{"compound": "PdIrLa2", "space_group": "P2_1/m", "method": "r²SCAN", "N_5d(EF) of La in states/(eV·La atom)": 0.65, "N_4f(EF) of La in states/(eV·La atom)": 0.061, "N_5d(EF) of Ir in states/(eV·Ir atom)": 0.16, "N_4d(EF) of Pd in states/(eV·Pd atom)": 0.083}
{"compound": "InBa", "space_group": "Cmmm", "method": "r²SCAN", "N_5d(EF) of Ba in states/(eV·Ba atom)": 0.42, "N_5s(EF) of In in states/(eV·In atom)": 0.028, "N_5p(EF) of In in states/(eV·In atom)": 0.68}
{"compound": "Pd4Sc4Y5", "space_group": "I4/m", "method": "r²SCAN", "N_4d(EF) of Y in states/(eV·Y atom)": 1.15, "N_3d(EF) of Sc in states/(eV·Sc atom)": 1.14, "N_4d(EF) of Pd in states/(eV·Pd atom)": 0.11}
{"compound": "HfInMnS3", "space_group": "Cmcm", "method": "r²SCAN", "N_3d(EF) of Mn in states/(eV·Mn atom)": 0.54, "N_5s(EF) of In in states/(eV·In atom)": 0.029, "N_5p(EF) of In in states/(eV·In atom)": 0.26, "N_5d(EF) of Hf in states/(eV·Hf atom)": 0.64, "N_3p(EF) of S in states/(eV·S atom)": 0.055}
{"compound": "Cu4Pd7Fe", "space_group": "P-3m1", "method": "r²SCAN", "N_3d(EF) of Fe in states/(eV·Fe atom)": 0.89, "N_4d(EF) of Pd in states/(eV·Pd atom)": 0.37, "N_3d(EF) of Cu in states/(eV·Cu atom)": 0.14}
{"compound": "SnAl3Pt4La2", "space_group": "P-4m2", "method": "r²SCAN", "N_5d(EF) of La in states/(eV·La atom)": 0.73, "N_4f(EF) of La in states/(eV·La atom)": 0.083, "N_5d(EF) of Pt in states/(eV·Pt atom)": 0.26, "N_3p(EF) of Al in states/(eV·Al atom)": 0.50, "N_5s(EF) of Sn in states/(eV·Sn atom)": 0.019, "N_5p(EF) of Sn in states/(eV·Sn atom)": 0.29}
{"compound": "RhMgSr", "space_group": "P4/nmm", "method": "r²SCAN", "N_4d(EF) of Sr in states/(eV·Sr atom)": 0.60, "N_4d(EF) of Rh in states/(eV·Rh atom)": 0.47}
{"compound": "IrLa4Se3", "space_group": "Cmmm", "method": "r2SCAN+rVV10", "N_5d(EF) of La in states/(eV·La atom)": 1.10, "N_4f(EF) of La in states/(eV·La atom)": 0.12, "N_5d(EF) of Ir in states/(eV·Ir atom)": 0.31, "N_4p(EF) of Se in states/(eV·Se atom)": 0.086}
{"compound": "CuIrRhNb", "space_group": "F-43m", "method": "r²SCAN", "N_4d(EF) of Nb in states/(eV·Nb atom)": 0.19, "N_4d(EF) of Rh in states/(eV·Rh atom)": 0.22, "N_5d(EF) of Ir in states/(eV·Ir atom)": 0.19, "N_3d(EF) of Cu in states/(eV·Cu atom)": 0.027}
{"compound": "Au2MgCaSb2", "space_group": "Pm", "method": "r²SCAN", "N_3d(EF) of Ca in states/(eV·Ca atom)": 0.025, "N_5d(EF) of Au in states/(eV·Au atom)": 0.012, "N_5s(EF) of Sb in states/(eV·Sb atom)": 0.014, "N_5p(EF) of Sb in states/(eV·Sb atom)": 0.044}
{"compound": "MnWZr", "space_group": "Imma", "method": "r²SCAN", "N_4d(EF) of Zr in states/(eV·Zr atom)": 0.47, "N_5d(EF) of W in states/(eV·W atom)": 0.39, "N_3d(EF) of Mn in states/(eV·Mn atom)": 0.47}
{"compound": "ErAgPb", "space_group": "P-62m", "method": "r²SCAN", "N_5d(EF) of Er in states/(eV·Er atom)": 0.26, "N_4d(EF) of Ag in states/(eV·Ag atom)": 0.014, "N_6s(EF) of Pb in states/(eV·Pb atom)": 0.002, "N_6p(EF) of Pb in states/(eV·Pb atom)": 0.079}
{"compound": "Pt6Fe5Ta", "space_group": "Cmmm", "method": "r²SCAN", "N_5d(EF) of Ta in states/(eV·Ta atom)": 0.58, "N_3d(EF) of Fe in states/(eV·Fe atom)": 0.65, "N_5d(EF) of Pt in states/(eV·Pt atom)": 0.22}
{"compound": "ZnRh4La2As3", "space_group": "P-4m2", "method": "r²SCAN", "N_5d(EF) of La in states/(eV·La atom)": 0.56, "N_4f(EF) of La in states/(eV·La atom)": 0.076, "N_4d(EF) of Rh in states/(eV·Rh atom)": 0.65, "N_3d(EF) of Zn in states/(eV·Zn atom)": 0.012, "N_4s(EF) of As in states/(eV·As atom)": 0.017, "N_4p(EF) of As in states/(eV·As atom)": 0.30}
{"compound": "SnGaPtCa", "space_group": "Cmc2_1", "method": "r²SCAN", "N_3d(EF) of Ca in states/(eV·Ca atom)": 0.24, "N_5d(EF) of Pt in states/(eV·Pt atom)": 0.15, "N_4s(EF) of Ga in states/(eV·Ga atom)": 0.065, "N_4p(EF) of Ga in states/(eV·Ga atom)": 0.23, "N_5s(EF) of Sn in states/(eV·Sn atom)": 0.032, "N_5p(EF) of Sn in states/(eV·Sn atom)": 0.25}
{"compound": "Rh3Co3Mo2", "space_group": "Pm", "method": "r²SCAN", "N_4d(EF) of Mo in states/(eV·Mo atom)": 0.56, "N_3d(EF) of Co in states/(eV·Co atom)": 0.59, "N_4d(EF) of Rh in states/(eV·Rh atom)": 0.46}
{"compound": "Co3TiZr2", "space_group": "Imma", "method": "r²SCAN", "N_4d(EF) of Zr in states/(eV·Zr atom)": 0.69, "N_3d(EF) of Ti in states/(eV·Ti atom)": 0.70, "N_3d(EF) of Co in states/(eV·Co atom)": 0.20}
{"compound": "CuMnLaSi2", "space_group": "I-4m2", "method": "r²SCAN", "N_5d(EF) of La in states/(eV·La atom)": 0.51, "N_4f(EF) of La in states/(eV·La atom)": 0.083, "N_3d(EF) of Mn in states/(eV·Mn atom)": 0.60, "N_3d(EF) of Cu in states/(eV·Cu atom)": 0.13, "N_3p(EF) of Si in states/(eV·Si atom)": 0.25}
{"compound": "full-Heusler PbPd2Sc", "method": "r²SCAN", "N_3d(EF) of Sc in states/(eV·Sc atom)": 0.60, "N_4d(EF) of Pd in states/(eV·Pd atom)": 0.24, "N_6s(EF) of Pb in states/(eV·Pb atom)": 0.044, "N_6p(EF) of Pb in states/(eV·Pb atom)": 0.49}
{"compound": "Nb2GaS4", "space_group": "Imm2", "method": "r²SCAN", "N_4s(EF) of Ga in states/(eV·Ga atom)": 0.095, "N_4p(EF) of Ga in states/(eV·Ga atom)": 0.049, "N_4d(EF) of Nb in states/(eV·Nb atom)": 0.96, "N_3p(EF) of S in states/(eV·S atom)": 0.13}
{"compound": "Mg6Pd2Zn", "space_group": "P-3m1", "method": "r²SCAN", "N_4d(EF) of Pd in states/(eV·Pd atom)": 0.099, "N_3d(EF) of Zn in states/(eV·Zn atom)": 0.003}
{"compound": "GaIn2BaGe", "space_group": "Imm2", "method": "r²SCAN", "N_4p(EF) of Ge in states/(eV·Ge atom)": 0.15}
{"compound": "W5Mo7", "space_group": "C2/m", "method": "r²SCAN", "N_5d(EF) of W in states/(eV·W atom)": 0.34, "N_4d(EF) of Mo in states/(eV·Mo atom)": 0.40}
{"compound": "YTc2", "space_group": "P63/mmc", "method": "r²SCAN", "N_4d(EF) of Y in states/(eV·Y atom)": 0.49, "N_4d(EF) of Tc in states/(eV·Tc atom)": 1.31}
{"compound": "LiPd3Al", "space_group": "Cmcm", "method": "r²SCAN", "N_4d(EF) of Pd in states/(eV·Pd atom)": 0.18, "N_3p(EF) of Al in states/(eV·Al atom)": 0.35}
{"compound": "YZr2Pb", "space_group": "Cmcm", "method": "r²SCAN", "N_4d(EF) of Y in states/(eV·Y atom)": 0.56, "N_4d(EF) of Zr in states/(eV·Zr atom)": 0.52, "N_6s(EF) of Pb in states/(eV·Pb atom)": 0.004, "N_6p(EF) of Pb in states/(eV·Pb atom)": 0.075}
{"compound": "Mn3Co", "space_group": "I4/mmm", "method": "r²SCAN", "N_3d(EF) of Mn in states/(eV·Mn atom)": 0.35, "N_3d(EF) of Co in states/(eV·Co atom)": 0.19}
{"compound": "Pt6Fe5W", "space_group": "Cmmm", "method": "r²SCAN", "N_5d(EF) of W in states/(eV·W atom)": 0.86, "N_3d(EF) of Fe in states/(eV·Fe atom)": 0.60, "N_5d(EF) of Pt in states/(eV·Pt atom)": 0.25}
{"compound": "Pt3FeNb", "space_group": "C2/c", "method": "r²SCAN", "N_4d(EF) of Nb in states/(eV·Nb atom)": 0.75, "N_3d(EF) of Fe in states/(eV·Fe atom)": 0.80, "N_5d(EF) of Pt in states/(eV·Pt atom)": 0.28}
{"compound": "Ti5Ga2Sb2", "space_group": "Cmce", "method": "r²SCAN", "N_3d(EF) of Ti in states/(eV·Ti atom)": 1.08, "N_4s(EF) of Ga in states/(eV·Ga atom)": 0.005, "N_4p(EF) of Ga in states/(eV·Ga atom)": 0.082, "N_5s(EF) of Sb in states/(eV·Sb atom)": 0.007, "N_5p(EF) of Sb in states/(eV·Sb atom)": 0.091}
{"compound": "Na2AcOsO6", "space_group": "P21/c", "method": "r²SCAN", "N_6d(EF) of Ac in states/(eV·Ac atom)": 0.13, "N_5f(EF) of Ac in states/(eV·Ac atom)": 0.061, "N_5d(EF) of Os in states/(eV·Os atom)": 1.43, "N_2p(EF) of O in states/(eV·O atom)": 0.25}
{"compound": "Sn5Pt2Ca5", "space_group": "C2/m", "method": "r²SCAN", "N_3d(EF) of Ca in states/(eV·Ca atom)": 0.35, "N_5d(EF) of Pt in states/(eV·Pt atom)": 0.32, "N_5s(EF) of Sn in states/(eV·Sn atom)": 0.037, "N_5p(EF) of Sn in states/(eV·Sn atom)": 0.64}